Computed values

ordered Cd0.2Hg0.8S0.2Se0.8 (Imm2), neutral missing Se atom (site 3 of 4), simulation box of 30 atoms
functional: r2SCAN
average outward displacement of the defect's nearest neighbors: -0.289 Å
largest host-atom relaxation distance: 1.073 Å

Sr2LaNbN4 (Pmn21), neutral N vacancy (site 1 of 3), 32-atom cell
functional: r2SCAN
total spin magnetic moment of the cell: 1 Bohr magnetons

ordered SrPb2Te1.5Se1.5 (C2/m)
functional: PBEsol
hole conductivity effective mass (directional harmonic mean): 0.198 m_0
mixing energy relative to SrPb2Te3 and SrPb2Se3 in the Immm structure: 16.58 meV/atom

CaRh2GeP (I4mm)
functional: SevenNet-0 (machine-learned potential)
cell volume per atom: 17.3 Å³/atom

beta′-Mg9Si5, Sn at the Mg position (4-fold site), substitution level 1/18
functional: BEEF-vdW
average DOS within approximately ±0.4 eV of the Fermi level: 0.208 states/eV per atom

Y2IrNi (P21/m), (100) surface, 5.2 Å film
functional: optPBE-vdW
remark: doubtful: it includes the strain energy of another functional's geometry
surface energy γ: 1.06 J m⁻²

SrRuFeO6 (P312), Os at the Fe position, substitution level 1/6
functional: r2SCAN
unit-cell edge length a: 5.053 Å
lattice parameter c: 5.385 Å
average distance from the dopant site to its 6 nearest neighbors: 1.901 Å
relative change in mean atomic volume: 0.961 %

L12 Pt3In, As at the In position, with 25% arsenic
functional: PBEsol
average DOS within approximately ±0.4 eV of the Fermi level: 0.565 states/eV per atom

Ta4CN3(11-20) slab (P-6m2), thickness t = 7.4 Å
functional: r²SCAN+SOC
surface energy γ: 3.21 J m⁻²

Ba2V2Ni2AsP3 (C2)
functional: PBEsol
enthalpy of formation: -0.89 eV atom⁻¹

ordered Hf0.6Ti0.4S2 (C2/m)
functional: rVV10
remark: doubtful
CBM effective mass: 0.84 m_0

BaPd2Sb2 (P4/nmm), As at the Sb position (4-fold site), substitution level 1/12
functional: r2SCAN
average DOS within approximately ±0.4 eV of the Fermi level: 0.499 states/eV per atom